First-principles data

The initial uptake of tetrakis(dimethylamido)hafnium after the inhibitor butylphosphonic acid (100 Pa; a layer with a one-molecule gap in each cell wherever it stays) on bare TiN(100) versus amorphous HfO2 with 6.7 OH per nm² (P_prec = 10 Pa) was studied in transition-state theory on optB88-vdW//r2SCAN+rVV10 (no better than guessing on published processes) (remark: r2SCAN+rVV10 missed its lab check on sticking probabilities; first steps on ideal surfaces, not a film's selectivity; one patch of a glass that a learned potential made; this approach missed its lab check on selectivity; uptake on HfO2 may be too high; uptake on TiN(100) is rough), where its log10 of the uptake rate on TiN(100) over that on HfO2 at 150 °C equals -22.2 and its log10 of the uptake rate on TiN(100) over that on HfO2 at 250 °C equals -19.9.